First-principles data

Compound & Symmetry & Case & Method & Result & observed \\
\hline
orthorhombic La2Pt3Si & Pmc21 & neutral lanthanum vacancy & DFT (r2SCAN) & vacancy-induced Δμ_tot 0.00 μB & - \\
trigonal CrTi2O6 & P-31m & (10-12) surface plane & r²SCAN+U+rVV10 & ionization potential (IP) 6.6 eV & - \\
tetragonal NdPdPt2B & P4mm & - & DFT (r2SCAN) & ρ 13.30 g/cm^3; energy relative to competing phases 16 meV/atom; total DOS at the Fermi energy 0.14 per eV per atom & - \\
orthorhombic NiAs2 & Pbca & (001) surface plane & BEEF-vdW, on RPBE's structures & BEEF-vdW hydrogen adsorption energy E_ads 0.26 eV; BEEF-vdW sulfur adsorption energy E_ads 0.11 eV; hydrogen adsorption energy minus sulfur adsorption energy with the BEEF-vdW functional 0.14 eV & - \\
Magnéli phase V7O13 & - & neutral oxygen vacancy & DFT (r2SCAN) & vacancy-induced Δμ_tot 2 μB & - \\
BiGeTe3 & P-31m & - & hybrid DFT (HSE06) & calculated smallest direct band-gap energy Eg,dir 0.77 eV & - \\
trigonal PbOs2O6 & P-31m & - & DFT (r2SCAN) & cell volume per atom 14 Å³ per atom & - \\
Ca2Si5N8 & Cc & - & G0W0@r²SCAN & calculated G0W0 band gap 5.42 eV & optical gap 4.44 eV (monoclinic) \\
Ag2HgSiTe4 & I-42m & - & HSE06+D3 & calculated smallest direct band-gap energy Eg,dir 0.80 eV; calculated Eg (with SOC) 0.57 eV; ρ 6.63 g/cm^3; energy relative to competing phases 26 meV/atom & - \\
orthorhombic Sr3Ni2Ga9 & Immm & - & r²SCAN+rVV10 & ρ 6.13 g/cm^3; energy relative to competing phases 109 meV/atom; cohesive energy (E_coh) 3.50 eV atom⁻¹; total DOS at the Fermi energy 0.43 per eV per atom & - \\
rhombohedral Ca3UO6 & R-3 & - & DFT (r2SCAN) & shear modulus 43 GPa; modulus of elasticity 114 GPa & - \\
tetragonal Pd5HgSb & P4/mmm & (001) surface plane & DFT (r2SCAN) & surface formation energy 1.2 J/m2 & - \\